Computed values

* nickel antimonate(100) surface (space group P4$_2$/mnm, No. 136), 4.7 Å thin film: HSE06 conduction band minimum below the vacuum level 5.89 eV
* ScIn2N3 (space group Immm), (010) surface, 9.3 Å film: HSE06 calculated energy band gap 1.58 eV
* LaIrPdAs2 (space group P4/nmm), Pb substituting for As (5-fold site), 1 in 16: GAM (remark: doubtful: the differences between the cells may be largely numerical noise or rounding) DOS near E$_F$ (about ±0.4 eV) 0.506 states/eV per atom
* VNi$_2$Al$_3$(110) surface (space group P4/mmm, No. 123), 5.9 Å thin film: r2SCAN (remark: doubtful) net magnetization 0.19 μ_B/atom
* MgPbSnSe3 (space group P3m1): HSE06 calculated largest E$_g$ near the Fermi energy 0.620 eV, calculated E$_{LUMO}$ − E$_{HOMO}$ 0.620 eV
* CoVS$_3$ (space group P2$_1$/m, No. 11): SevenNet-0 (machine-learned potential) bulk modulus 62 GPa
* Rh6Sn6SbS5 (space group P1), far pair: HSE06 (remark: doubtful: it includes the strain energy of another functional's geometry) binding energy E$_b$ of the defect pair (negative for attraction) -0.266 eV
* MgSnP (space group R$\bar{3}$m, No. 166): PET-MAD-S 1.6 (machine-learned potential) average volume per atom 26.4 Å³ per atom